Computed values

optB88-vdW//rev-vdW-DF2 gives COH* decomposition to CO* + H* over Mo/N-terminated β-Mo2N(001) (remark: not checked against measurements) a reaction energy for separately adsorbed reactants and products of -0.70 eV.

transition-state theory on rev-vdW-DF2//r2SCAN+rVV10 predicts that the reaction PhCOOH → C7H5O2* + H* (by O-H scission; PhCOOH = benzoic acid) on bare Ru(0001) (1.01 nm² cell, gas at 10 Pa) (remark: this method missed its lab check on sticking probabilities) has an Arrhenius E_a of the reaction from the adsorbed state at 250 °C of 0.30 eV, a log k (base 10, k in s⁻¹) for the surface reaction from the adsorbed state at 250 °C of 10.0, a log10 of the rate constant of the reverse reaction in s⁻¹ at 250 °C of 2.8 and a log10 of the fraction of impinging molecules that react at 250 °C of 0.0.

PBEsol predicts that AlN, layered hexagonal, buckling suppressed by constraint, In dopant on 33.3% of cation sites (-3% biaxial strain relative to the wurtzite phase's (0001) plane, one Al32In16N48 SQS cell) (remark: not checked against measurements) has an a-axis lattice parameter of 3.149 Å and a c lattice parameter of 5.777 Å.

harmonic transition-state theory on r2SCAN+rVV10//rev-vdW-DF2 gives CCHCHC(C)O* → CCHCHCC* + O* on Rh(211) (remark: the same calculation in rev-vdW-DF2 missed its lab check on barriers; the slab's lower magnetic state isn't used) a log10 of the forward rate constant in s⁻¹ at 200 °C of -3.4, a log10 of the forward rate constant in s⁻¹ at 300 °C of -0.5, a log10 of the forward rate constant in s⁻¹ at 400 °C of 1.6 and a base-10 logarithm of the per-site reverse rate constant in s⁻¹ at 300 °C and unit coverages of 0.0.

r2SCAN ΔSCF on r2SCAN+rVV10 geometries gives a Si atom (in C3H9OSi; bonded to O and 2 C, and to O of the surface) of reacted SiMe3(OMe) (split into C3H9OSi (on Al and O) and CH3 (on Al)) on clean (0001) face of Al2O3 in the alpha phase (0.73 nm⁻² coverage) (remark: its lab check passed, but had no case like this; other products may be lower) an E_B(Si 2p3/2) (adsorbate-free surface E_vac = 0, calibrated to one experimental line) of 107.23 eV.

r2SCAN ΔSCF on r2SCAN+rVV10 geometries gives a surface W atom (bonded to 10 W, and to 2 O and Ru of the adsorbate; 0.1 Å above the adsorbate-free surface's top heavy atom) beside reacted RuO4 (split into Ru (on W) and 4 × O (on W)) on bare W(110) (coverage 0.88 per nm²) (remark: its lab check passed, but had no case like this; other products may be lower) a W 4f7/2 BE (vs. E_F, one-point calibration to experiment) of 31.88 eV, a W 4f7/2 core-level shift with respect to the substrate line of 0.49 eV, a ΔBE_initial(W 4f7/2) vs. substrate peak of 0.66 eV and a final-state term of ΔE_B(W 4f7/2) relative to the substrate peak of -0.17 eV.

unimolecular rate theory on PBE0-D3(BJ) predicts that gaseous SiH3OCH3 (N2 bath gas at 100 Pa, reactant at 10 Pa) (remark: the same calculation in ωB97M-V missed its lab check on main-group rates) has a base-10 logarithm of the total one-step unimolecular dissociation rate in s⁻¹ at 100 °C of -22.1, a base-10 logarithm of the total one-step unimolecular dissociation rate in s⁻¹ at 200 °C of -14.6, a base-10 logarithm of the total one-step unimolecular dissociation rate in s⁻¹ at 300 °C of -9.6, a base-10 logarithm of the total one-step unimolecular dissociation rate in s⁻¹ at 400 °C of -6.1 and a temperature for a total one-step unimolecular decomposition rate of 0.01 s⁻¹ of 575 °C.

r2SCAN-D4//ωB97X-D3(BJ) predicts that the gas-phase dissociative ionization e⁻ + SiH(vinyl) → Si(vinyl)⁺ + H + 2 e⁻ (remark: not checked against measurements) has a thermochemical onset at 0 K of 9.97 eV.

r²SCAN gives cerium-doped o-Hf0.5Zr0.5O2 (Pbcn), dopant content 6.25% of cation sites (Hf15Zr15Ce2O64 SQS supercell, one configuration, matched to the polar phase's (111) plane at +3% biaxial strain, own lowest-energy orientation) (remark: not checked against measurements) a shortest lattice parameter of the pseudocubic cell of 5.087 Å, a middle pseudocubic lattice parameter of 5.256 Å and a max(a_pc, b_pc, c_pc) of 5.603 Å.

LDA predicts that wz-GaN with a cation-site Lu concentration of 16.7% (single-domain (0001) epitaxial film, +2% biaxial strain, alloy modeled by one Ga40Lu8N48 SQS) (remark: not checked against measurements) has a piezoelectric coefficient e33 of 1.77 C/m2, a piezoelectric coefficient e31 of -0.43 C/m2, a piezoelectric coefficient e15 of -0.20 C/m2 and an e31,f of -1.17 C/m2.

r²SCAN gives host In-O bond close to the interface of an amorphous Al2O3 film on amorphous InGaZnO4 (2.0 Å into the amorphous InGaZnO4 from interface 1, total charge 0, reaction: among the atoms of In-O + HF, a step that breaks In-O, In-O, In-O, In-O, Zn-O, O-Al and O-H and forms In-O, In-O, In-F, In-O, O-Al, O-Al and O-H) (remark: one path at one site in one model; not checked against measurements) a ΔE_IS vs. neutral site + HF(g) of -0.97 eV and an energy of the reaction-path end point relative to the neutral site and HF at infinite separation of -1.51 eV.

HSE06 predicts that Os substituting for Zr in monoclinic zirconium(IV) oxide (total spin moment of 1 μB in the -1 charge state and 0 μB in the -2 charge state) has a generalised configuration coordinate offset ΔQ between the -1 and -2 charge states of 4.10 amu^½ Å and a largest atom displacement on changing charge state, -1/-2 of 0.26 Å.

HSE06 on r2SCAN geometries gives an O atom (bonded to 3 Ga; 3.74 Å from the defect) at interstitial H (charge -1; as a hydroxyl; nearest metals Ga at 2.4 Å, In at 2.4 Å, Zn at 2.4 Å, In at 2.7 Å and Ga at 3.4 Å) in amorphous InGaZnO4 (cooled at 3 K/ps) (remark: such values missed their lab check; a learned potential made the glass; metals trap two of the electrons, and in HSE06 such forms are almost never as stable as charge +1; includes a lasting rearrangement of the glass) a ¹⁷O quadrupole coupling C_Q (eQV_zz/h) of 4.93 MHz.

B2GP-PLYP-D3(BJ)//ωB97X-D3(BJ) gives gaseous La(OH)2 (name: dihydroxolanthanum) (remark: not checked against measurements) a vertical ionization potential of 5.12 eV, an adiabatic IP of 5.00 eV, a vertical first electron affinity of 0.58 eV, an adiabatic electron affinity EA_ad of 0.58 eV and an E(neutral) − E(anion) at the anion's equilibrium geometry of 0.63 eV.

r2SCAN-D4//PBE0-D3(BJ) gives the gas-phase reaction Fe(iPr-amd)3 + H2O → Fe(OH)(iPr-amd)2 + HiPr-amd (iPr-amd: N,N'-diisopropylacetamidinato) (remark: not checked against measurements; a ground state's spin is unsure) a ΔrH(298 K) of 7.6 kJ mol⁻¹.

LAK on r2SCAN geometries gives an O atom (bonded to 1 Ga and 2 Zn; 3.33 Å from the defect) at an O vacancy holding one H (charge +1; as H on metal; the missing O was bonded to 1 In and 2 Ga; nearest metals In at 1.9 Å, Ga at 2.4 Å, Ga at 2.7 Å, Zn at 3.2 Å and Zn at 3.3 Å) in amorphous 2:1:1 indium-gallium-zinc oxide (remark: such values missed their lab check; a learned potential made the glass) a ¹⁷O quadrupole coupling C_Q (eQV_zz/h) of 4.16 MHz.

optB88-vdW//PBE0-D3(BJ) predicts that the gas-phase reaction CH3N(CH3)CH2CHNCH3 → HN(CH3)2 + CH2CHNCH2 (remark: not checked against measurements) has a heat of reaction, ΔH, at 298 K of 74.9 kJ mol⁻¹.

PBEsol on HSE06 geometries predicts that Te on Si's site next to a vacancy of Si in diamond cubic Si (Fd-3m) (charge +1, spin 1/2, about Cs symmetry, nucleus: Si with 4 Si at 2.35 to 2.36 Å, 5.91 Å from the atom with the most spin, mean of 2 alike) (remark: the isotropic part lacks core polarization) has an A_iso(²⁹Si) of -12.2 MHz and a b(²⁹Si) (A∥ = a + 2b) of -1.97 MHz.

r2SCAN + spin-orbit coupling predicts that 1T-tantalum carbosulfide (P-3m1) (r2SCAN-optimized geometry) (remark: without dispersion, so weakly bound layers or chains may lie too far apart) has an areal ballistic conductance for transport normal to the (0001) plane of 0.0646 ×10¹⁵ S/m², an areal ballistic conductance for transport normal to the (10-10) plane of 0.461 ×10¹⁵ S/m², an areal ballistic conductance for transport normal to the (11-20) plane of 0.466 ×10¹⁵ S/m² and an areal ballistic conductance for transport normal to the (10-11) plane of 0.440 ×10¹⁵ S/m².

PBEsol gives off-center Cl_Ni in NiSi (nickel monosilicide) (Pnma) (remark: not checked against measurements; a host atom left its site as it relaxed) a ΔE_f relative to the most stable Cl site (Ni-rich limit set by E_f = 0 for a native defect) of 3.63 eV, a ΔE_f relative to the most stable Cl site (Si-rich limit set by E_f = 0 for a native defect) of 0.00 eV and a ΔE_f relative to the most stable Cl site (midpoint chemical potentials) of 1.57 eV.

transition-state theory on ωB97M-V//r2SCAN+rVV10 gives the reaction O-H* + RuO4 → O-RuO3(OH)* at a full inhibitor layer of CF3COOH (bound by CF3COOH + OH* → C2O2F3* + H2O; 3.4 per nm²), less one molecule per cell, on OH-terminated amorphous SiO2 (4.1 OH nm⁻²) (10 Pa gas pressure, 1.45 nm² cell) (remark: not checked against measurements; its electronic state is in doubt; one patch of a glass that a learned potential made; the slab has a lower form; with estimated vibrations) a log10 of the rate constant of the reverse reaction in s⁻¹ at 250 °C of 10.7.

scalar-relativistic r2SCAN predicts that an isolated pair of neutral Ir and Bi atoms (lowest electronic state found, classical scattering by the repulsive part of the potential, Bi striking Ir at rest, by laboratory energy) (remark: not checked against measurements) has a S_n at 209 eV of 636 eV Å², a S_n at 626 eV of 1280 eV Å², a S_n at 2087 eV of 2510 eV Å² and a S_n at 6262 eV of 4350 eV Å².

r2SCAN+rVV10 gives the reaction Si-O + HCl → Si-Cl + H-O of one molecule with one Si-O bond in amorphous SiO2 with one OH group to six Si (modelled as Si36O75H6) (at one 1.61 Å bond picked for a low transition state, with the attacked Si bonded to 4 O, and the leaving O to 2 Si at an angle of 140° to the bond, in the product) (remark: the glass is a bond-switching model) a net atomic charge on the attacked Si (Bader) of 3.20 e, a q_Bader(leaving O) of -1.46 e, a Bader charge q of the Cl from the incoming molecule of -0.74 e and a QTAIM charge of the transferred H atom of 0.65 e.

RPBE//rev-vdW-DF2 predicts that the dissociation of adsorbed Mo(PF3)6 into adsorbed Mo(PF3)5 and PF3 on the Si-terminated Mo3Si(110) surface (remark: the reactant is unbound in this method, so this means little) has an E_TS − E_IS, with the adsorbed reactant as initial state of 1.54 eV.

PBEsol ΔSCF on r2SCAN+rVV10 geometries gives a surface N atom (bonded to H and 2 Si; 0.4 Å below the adsorbate-free surface's top heavy atom) beside reacted SiMe3(NMe2) (split into C4H11NSi (on N and Si), H (on N) and CH3 (on Si)) on bare β-Si3N4(0001) (coverage 0.67 per nm²) (remark: its lab check passed, but had no case like this; the surface is metastable, as it has a lower form; other products may be lower) an E_B(N 1s) (adsorbate-free surface E_vac = 0, calibrated to one experimental line) of 403.84 eV and a N 1s core-level shift with respect to the substrate line of 1.03 eV.

r²SCAN predicts that an O vacancy near the interface of amorphous Al2O3 on amorphous In3GaZn2O8 (4.2 Å into the amorphous In3GaZn2O8 from interface 2, at a site bonded to 3 In, Fermi level at the VBM of amorphous In3GaZn2O8, against O2 molecules) (remark: one site in one model; the defect moves or rebonds away from this site; not converged with the cell's size; a lower structure may be missing; not checked against measurements) has a formation energy (q = +2) of -0.14 eV.

PBEsol + Landauer transport gives the Σ57 (871)[-111] symmetric tilt grain boundary in fcc Cu (remark: the same calculation in r2SCAN missed its lab check; a lower structure may exist; may depend on the cell's size) a specific resistance of 0.0639 fΩ m², a mean probability of electron backscattering at the interface of 6.96 % and a ballistic Landauer conductance per unit area of 1.089 ×10¹⁵ S/m².

HSE06 predicts that N_O in amorphous In-Ga-Zn-O (In:Ga:Zn = 1:1:2) (averaged across sites, E_F at the CBM, relative to half the N2 and half the O2 energies) (remark: a learned potential made the glass; not checked against measurements, and a related check on crystals missed; a single hole may be bound too weakly) has a defect formation energy, q = 0 of 4.67 eV.

r2SCAN-D4//ωB97X-D3(BJ) predicts that the gas-phase ion-pair formation e⁻ + AlMe2Br → AlMeBr⁺ + CH3⁻ + e⁻ (remark: not checked against measurements) has a thermochemical onset at 0 K of 10.32 eV.

HSE06 gives an As vacancy near the interface of Al2O3 on cation-terminated In0.5Ga0.5As(001) (4.8 Å into the In0.5Ga0.5As from interface 2, the lower cation-terminated (001) face of In0.5Ga0.5As against Al2O3, at a site bonded to 2 Ga + 2 In) (remark: one site in one model; a metastable level; this method missed its lab check; includes rebonding) an optical (vertical) defect level for charge 0 → -1, referenced to the valence band edge of In0.5Ga0.5As of 1.17 eV, a lattice relaxation energy following the vertical 0 → -1 transition of 0.65 eV, an optical (vertical) defect level for charge -1 → 0, referenced to the valence band edge of In0.5Ga0.5As of -0.02 eV, a lattice relaxation energy following the vertical -1 → 0 transition of 0.54 eV and a mass-weighted structural difference between the equilibrium geometries in charge states 0 and -1 of 15.3 amu^½ Å.

scalar-relativistic r2SCAN predicts that a free pair of neutral nitrogen and strontium atoms (lowest electronic state found, classical scattering, repulsive part of the potential, N projectile on a stationary Sr target, lab-frame energy) (remark: not checked against measurements) has a S_n at 116 eV of 70.9 eV Å², a S_n at 348 eV of 127 eV Å², a S_n at 1160 eV of 197 eV Å² and a S_n at 3480 eV of 258 eV Å².

r2SCAN+rVV10 on rescaled rev-vdW-DF2 geometries gives As in place of one N atom 2.1 Å below the TiN(100) surface (remark: the same calculation in rev-vdW-DF2 missed its lab check on pure metals) a substitution energy (As taken from gaseous AsH3 minus 3/2 H2, N returned to gaseous NH3 minus 3/2 H2) of 4.84 eV.